First-principles data

Calculations on a Zn vacancy defect in zinc blende ZnTe (ground-state configuration in each charge state) with DD-r2SCAN (remark: not checked against measurements) yield an isotropic elastic dipole in charge state -2 with the Fermi level at the VBM (positive for lattice expansion) of -5.2 eV.
With DD-r2SCAN, we obtain for substitutional Ag on the Ga site in zinc blende GaAs [#216] (ground-state configuration in each charge state) an isotropic elastic dipole in charge state -2 with the Fermi level at the VBM (positive for lattice expansion) of 3.4 eV.